Formula & Symmetry & Method & Mean Bader basin volume (La) [Å³] & Mean Bader basin volume (Mg) [Å³] & Mean Bader basin volume (Pd) [Å³] & Mean Bader basin volume (Au) [Å³] \\
\hline
AuPdMg4La2 & Amm2, orthorhombic & r2SCAN & 27.1 & 13.3 & 43.1 & 43.8 \\